First-principles data

crystal & space group & method & result \\
\hline
In2Pb4Sn & I4/mmm & anisotropic Eliashberg theory in PBEsol & anisotropic Eliashberg T_c 5.2 K \\
KLu(CO3)2 & R-3m & r2SCAN & E_form -2.28 eV per atom \\
SrGaGeH & P3m1 & HSE06 & theoretical min. direct gap 1.25 eV; calculated density 4.98 g/cm^3 \\
ZrO2 & Pbcm & r2SCAN & net spin moment 0.00 μ_B/atom \\